First-principles data

We ran hybrid DFT (HSE06) on sodium at the strontium position (Na_Sr) (next to 8 Ag and 4 Zn) in Sr₂Ag₃Zn (#69) (sublattice concentration 1/12) and found that its substitutional energy is 0.99 eV.
When vanadium at the rhenium position in SrReO₃ (#12) (sublattice concentration 1/6) is calculated with DFT (PBEsol), the substitutional energy is -1.45 eV.
We ran hybrid DFT (HSE06) on gallium at the cadmium position (Ga_Cd) in MgCdZn₂O₄ (#82) (sublattice concentration 1/5) (remark: doubtful: it includes the strain energy of another functional's geometry) and found that its substitutional energy is -1.25 eV.
When I substituting for S (site 2 of 3) in Mg2Cd2S3Se (P3m1) (1 in 12) is calculated with PBEsol+D3 (remark: doubtful: it includes the strain energy of another functional's geometry), the substitutional energy is 2.02 eV.
When antimony at the phosphorus position (Sb_P) in Cu₃P (copper(I) phosphide) (#185) (sublattice concentration 1/6) is calculated with PET-OMAD-S (machine-learned potential), the substitutional energy is 1.14 eV.
When Cu substituting for Rh in Mg2RhAu (Fm-3m) (1 in 8) is calculated with WC (remark: doubtful: it includes the strain energy of another functional's geometry), the substitutional energy is 0.71 eV.
We ran DFT (PBEsol) on gold at the nickel position (Au_Ni) (next to 4 Ni, 4 Pd and 4 Pt) in FePtPd₂Ni₄ (#47) (sublattice concentration 1/16) and found that its substitutional energy is 0.35 eV.
When copper at the palladium position (Cu_Pd) in MgHfPd₂ (#194) (sublattice concentration 1/16) is calculated with DFT (PBEsol), the substitutional energy is 1.04 eV.
We ran r2SCAN+D3(BJ) on germanium at the arsenic position (Ge_As) in Ba₂CdAsBi (#36) (sublattice concentration 1/6) and found that its substitutional energy is 1.82 eV.
We ran r2SCAN+SOC on Zr substituting for W (next to 8 W) in V3W5 (Im-3m) (1 in 20) and found that its substitutional energy is 1.69 eV.
We ran hybrid DFT (HSE06) on Co substituting for Ru in RuAgF6 (P-31c) (1 in 6) (remark: doubtful: it includes the strain energy of another functional's geometry) and found that its substitutional energy is 2.73 eV.
We ran DFT-LDA on Pb substituting for Si (site 2 of 2) in SnSiGe2 (P-4m2) (1 in 6) and found that its substitutional energy is 0.34 eV.
We ran SCAN+rVV10 on zinc at the copper position (Zn_Cu) in stannite copper cobalt tin selenide (sublattice concentration 1/8) (remark: doubtful: it includes the strain energy of another functional's geometry) and found that its substitutional energy is -0.48 eV.
When chromium at the manganese position (Cr_Mn) in MnAl₆ (#63) (sublattice concentration 1/4) is calculated with DFT (r2SCAN), the substitutional energy is 0.61 eV.
When chlorine at the oxygen position (Cl_O) in La₄O (#166) (sublattice concentration 1/7) is calculated with hybrid DFT (HSE06) (remark: doubtful: it includes the strain energy of another functional's geometry), the substitutional energy is 1.79 eV.
When gallium at the indium position (Ga_In) (site 2 of 4) in Ni₆CuIn₅ (#187) (sublattice concentration 1/15) is calculated with MACE-MPA-0 (machine-learned potential), the substitutional energy is -0.39 eV.
When zinc at the aluminum position (Zn_Al) in SrTaIr₂Al (#119) (sublattice concentration 1/5) is calculated with DFT (PBEsol), the substitutional energy is 0.99 eV.
When bismuth at the antimony position (Bi_Sb) in CdAlSbSe (#160) (sublattice concentration 1/16) is calculated with DFT (r2SCAN), the substitutional energy is 0.55 eV.
When silicon at the boron position (Si_B) in LiBC₄N₄ (lithium tetracyanoborate) (#215) (sublattice concentration 1/4) is calculated with hybrid DFT (HSE06) (remark: doubtful: it includes the strain energy of another functional's geometry), the substitutional energy is 3.62 eV.
When cobalt at the nickel position (Co_Ni) in YNi₄Zn₈ (#12) (sublattice concentration 1/8) is calculated with DFT (PBEsol), the substitutional energy is 0.50 eV.
When gold at the nickel position (Au_Ni) in 2H-barium nickelate (sublattice concentration 1/6) is calculated with WC (remark: doubtful: it includes the strain energy of another functional's geometry), the substitutional energy is 4.35 eV.
When lead at the aluminum position (Pb_Al) in Ta₅AlSi₂ (#69) (sublattice concentration 1/4) is calculated with MACE-MPA-0 (machine-learned potential), the substitutional energy is 2.29 eV.
We ran MACE-MPA-0+D3(BJ) (machine-learned potential) on tellurium at the iodine position (Te_I) (site 1 of 2) in RbKPb₂I₆ (#146) (sublattice concentration 1/18) and found that its substitutional energy is 2.02 eV.
We ran r2SCAN+D3(BJ) on gallium at the aluminum position (Ga_Al) in In₆AlN₇ (#160) (sublattice concentration 1/4) and found that its substitutional energy is 1.59 eV.
We ran MACE-MPA-0 (machine-learned potential) on zirconium at the tantalum position (Zr_Ta) in D022 tantalum trialuminide (#139) (sublattice concentration 1/9) and found that its substitutional energy is -0.38 eV.
When cadmium at the gallium position (Cd_Ga) in Mg₂Rh₅GaB₂ (#127) (sublattice concentration 1/4) is calculated with DFT (PBEsol), the substitutional energy is 1.88 eV.
When mercury at the thallium position (Hg_Tl) in Li₂TlI₃ (#115) (sublattice concentration 1/4) is calculated with PET-OMat-S (machine-learned potential), the substitutional energy is 1.39 eV.
When Nb substituting for Zr in Zr3O (R-3c) (1 in 24) is calculated with mBEEF (remark: doubtful: it includes the strain energy of another functional's geometry), the substitutional energy is 0.98 eV.
When chlorine at the selenium position (Cl_Se) (site 2 of 3) in InGa₃TeSe₃ (#156) (sublattice concentration 1/12) is calculated with BEEF-vdW (remark: doubtful: it includes the strain energy of another functional's geometry), the substitutional energy is 0.41 eV.
When silver at the tin position (Ag_Sn) in chalcopyrite cadmium tin arsenide (sublattice concentration 1/8) is calculated with DFT (PBEsol), the substitutional energy is 1.90 eV.
When S substituting for Cl in Fr2TaCl6 (Fm-3m) (1 in 24) is calculated with PET-MAD-S 1.6 (machine-learned potential), the substitutional energy is -0.05 eV.
When rhodium at the germanium position (Rh_Ge) (site 1 of 2) in Pt₂Ge (#157) (sublattice concentration 1/9) is calculated with r2SCAN+SOC (remark: doubtful: it includes the strain energy of another functional's geometry), the substitutional energy is 2.28 eV.